First-principles data

AgAu₅Zn₂ (Pbam) by DFT-r2SCAN → colour CIELAB (L*) 83, colour CIELAB (a*) 11, colour CIELAB (b*) 12, colour CIELAB (C*) 17